Calculated properties

The etch step (*O)3Zr(OH) + HCl(g) → (*O)3ZrCl + H2O(g) (HCl replacing OH; Zr in place of the reacting Si atom) on hydroxylated α-cristobalite SiO₂(101) (4.9 OH/nm², single silanols) (1.63 nm² cell) was studied in HSE06-D3(BJ)//r2SCAN+rVV10 with a CCSD(T) cluster correction (remark: not checked against measurements), where its initial-state adsorption energy Ead (negative for binding) equals -0.53 eV.